Simulation summary

With r²SCAN+rVV10, we obtain for the reaction In-O + H2 → In-H + H-O of one molecule with one In-O bond in In$_2$O$_3$ glass (for one 2.13 Å bond chosen for a low-energy transition state, attacked In bonded to 5 O, leaving O bonded to 4 In at 102°, 112° and 141° to that bond) (remark: a learned potential made the glass; other bonds change too; includes a lasting rearrangement of the glass) a zero-point shift in the energy of the molecular precursor state at the bond (free gas and empty glass as reference) of 0.18 eV.
With r²SCAN+rVV10, we obtain for the reaction Al-N + H2 → Al-H + H-N of one molecule with one Al-N bond in amorphous Al3O3N (at one 1.89 Å bond picked as typical, with the attacked Al bonded to 1 O and 3 N, and the leaving N to 4 Al at angles of 82°, 88° and 114° to the bond) (remark: a learned potential made the glass) a zero-point shift in the energy of the molecular precursor state at the bond (free gas and empty glass as reference) of 0.24 eV.
With r²SCAN+rVV10, we obtain for the reaction Si-O + HBr → Si-Br + H-O of one molecule with one Si-O bond in amorphous SiO_x (x = 1.75) in a supercell of composition Si$_{40}$O$_{70}$ (one bond chosen as representative, 1.62 Å long, coordination 4 O at the attacked Si and 2 Si at the leaving O, angle at that O 127°) (remark: the glass is a bond-switching model) a zero-point shift in the energy of the molecular precursor state at the bond (free gas and empty glass as reference) of 0.05 eV.
With r²SCAN+rVV10, we obtain for the reaction Si-N + HCl → Si-Cl + H-N of one molecule with one Si-N bond in Si-rich hydrogenated amorphous silicon nitride (a-SiN:H, 13 at.% H, Si$_{52}$N$_{56}$H$_{16}$ supercell) (at one 1.78 Å bond selected for its low-energy transition state, attacked Si coordinated to 3 N and 1 Si, leaving N to 3 Si at 103° and 113° to that bond) (remark: the glass is a bond-switching model) a zero-point shift in the energy of the molecular precursor state at the bond (free gas and empty glass as reference) of 0.05 eV.
With r²SCAN+rVV10, we obtain for the reaction Si-OH + H2S → Si-SH + H2O of one molecule with one Si-OH bond in amorphous SiO2 with one OH group to six Si (modelled as Si36O75H6) (at one 1.61 Å bond picked for a low transition state, with the attacked Si bonded to 4 O, and the leaving O to 1 H and 1 Si at an angle of 119° to the bond) (remark: the glass is a bond-switching model) a zero-point shift in the energy of the molecular precursor state at the bond (free gas and empty glass as reference) of 0.03 eV and a zero-point energy correction to the energy of reaction (from the gas-phase molecule and the empty glass, with the by-product released as free gas) of 0.04 eV.
Calculations on the reaction Si-O + H2 → Si-H + H-O of one molecule with one Si-O bond in MgSiO$_3$ glass (for one 1.56 Å Si–O bond chosen for a low-energy transition state, attacked Si bonded to 4 O, leaving O bonded to 1 Si and 1 Mg with a bond angle of 144°) with r²SCAN+rVV10 (remark: a learned potential made the glass) yield a zero-point shift in the energy of the molecular precursor state at the bond (free gas and empty glass as reference) of 0.13 eV.
Calculations on the reaction Te-O + NH3 → Te-NH2 + H-O of one molecule with one Te-O bond in amorphous TeO2 (at one 1.95 Å bond picked for a low transition state, with the attacked Te bonded to 4 O, and the leaving O to 2 Te at an angle of 134° to the bond) with r²SCAN+rVV10 (remark: a learned potential made the glass) yield a zero-point shift in the energy of the molecular precursor state at the bond (free gas and empty glass as reference) of 0.14 eV.
With r²SCAN+rVV10, we obtain for the reaction Si-O + H2 → Si-H + H-O of one molecule with one Si-O bond in Si$_4$O$_5$N$_2$ glass (one 1.65 Å bond screened for low saddle-point and product energies, nearest neighbours 2 O plus 2 N for the attacked Si and 2 Si for the leaving O, whose bond angle is 91°) (remark: a learned potential made the glass) a zero-point shift in the energy of the molecular precursor state at the bond (free gas and empty glass as reference) of 0.16 eV and a ZPE correction to ΔE$_{rxn}$ (relative to the separated gas molecule and glass) of 0.26 eV.
Calculations on the reaction Ti-O + CH3OH → Ti-OCH3 + H-O of one molecule with one Ti-O bond in TiO$_2$ glass (one bond selected for low E$_{product}$, r = 1.93 Å, θ(Ti–O–Ti) = 155°, nearest neighbors of attacked Ti: 5 O, of leaving O: 2 Ti) with r²SCAN+rVV10 (remark: a learned potential made the glass; other bonds change too; includes a lasting rearrangement of the glass) yield a zero-point shift in the energy of the molecular precursor state at the bond (free gas and empty glass as reference) of 0.12 eV.
With r²SCAN+rVV10, we obtain for the reaction Nb-O + H2 → Nb-H + H-O of one molecule with one Nb-O bond in Nb$_2$O$_5$ glass (one bond chosen as representative, 1.86 Å long, coordination 6 O at the attacked Nb and 2 Nb at the leaving O, angle at that O 145°) (remark: a learned potential made the glass) a zero-point shift in the energy of the molecular precursor state at the bond (free gas and empty glass as reference) of 0.12 eV.
With r²SCAN+rVV10, we obtain for the reaction Al-O + H2 → Al-H + H-O of one molecule with one Al-O bond in LaAlO$_3$ glass (attack at Al with 4 O nearest neighbors, breaking a typical 1.78 Å bond to O, which has 2 Al and 1 La neighbors and bond angles of 114° and 122° with that bond) (remark: a learned potential made the glass) a zero-point shift in the energy of the molecular precursor state at the bond (free gas and empty glass as reference) of 0.14 eV.
With r²SCAN+rVV10, we obtain for the reaction Si-N + CH3OH → Si-OCH3 + H-N of one molecule with one Si-N bond in a-SiOCN containing 11 at.% H (Si$_{40}$O$_{40}$N$_{18}$C$_{10}$H$_{14}$ cell) (at one Si–N bond (1.74 Å) chosen for its low-lying transition state, where the attacked Si has 1 O and 3 N neighbors and the leaving N has 3 Si, at 110° and 115° to the bond) (remark: the glass is a bond-switching model) a zero-point shift in the energy of the molecular precursor state at the bond (free gas and empty glass as reference) of 0.05 eV.